With DFT (PBE), we obtain for Sc₃InN₄ (Cmmm, orthorhombic) (-1.2% biaxial strain in the (001) plane) a harmonic mean of the directional hole effective masses of 0.409 mₑ, an E_strained − E_unstrained of 4.797 meV atom⁻¹ and a direction-averaged in-plane stress σ_ip (positive for tension) of -5.249 GPa.
With LAK, we obtain for SnSi₃O₈ (Immm, orthorhombic) a harmonic mean of the directional hole effective masses of 1.361 mₑ.
With WC, we obtain for Na₂SiO₃ (Cmc2₁, orthorhombic) (+1% biaxial strain in the (010) plane) (remark: doubtful) a harmonic mean of the directional hole effective masses of 3.175 mₑ.
With DFT-LDA, we obtain for a 2D form of PbTiBr₆ (+3.2% uniaxial strain along a shortest lattice vector, other dimensions held) a harmonic mean of the directional hole effective masses of 1.064 mₑ, an E_strained − E_unstrained of 1.299 meV atom⁻¹ and a uniaxial stress (tension positive) of 0.322 N/m.
With optB88-vdW, we obtain for Ge3Si7 (I-4m2) a harmonic mean of the directional hole effective masses of 0.191 mₑ.
With r2SCAN meta-GGA, we obtain for a 2D form of ScBiSb₂S₆ a harmonic mean of the directional hole effective masses of 0.960 mₑ.
With r2SCAN meta-GGA, we obtain for MgCdZn2O4 (Amm2) (+1.6% uniaxial strain along [010], other dimensions held) a harmonic mean of the directional hole effective masses of 0.666 mₑ.
With DFT (PBE), we obtain for ScSbO₄ (Cmmm, orthorhombic) (remark: doubtful: the differences between the cells may be largely numerical noise or rounding) a harmonic mean of the directional hole effective masses of 1.738 mₑ.
Calculations on SrCaTi₂O₆ (P4/mmm, tetragonal) with DFT (PBEsol) (remark: doubtful) yield a harmonic mean of the directional hole effective masses of 1.129 mₑ.
With DFT (PBE), we obtain for Ta2O5 (Pmmn) (-2.25% biaxial strain in the (100) plane, other dimensions held) a harmonic mean of the directional hole effective masses of 2.071 mₑ, an E_strained − E_unstrained of 23.95 meV atom⁻¹ and a direction-averaged in-plane stress σ_ip (positive for tension) of -12.75 GPa.
Calculations on Y₂Mn₂O₇ (Fd-3m, cubic) with r2SCAN+rVV10 yield a harmonic mean of the directional hole effective masses of 1.807 mₑ and a largest on-site spin moment of 2.564 μB.
With r2SCAN meta-GGA, we obtain for Pb₃CdSe₄ (C2/m, monoclinic) (+3% biaxial strain in the (100) plane) (remark: doubtful) a harmonic mean of the directional hole effective masses of 0.293 mₑ.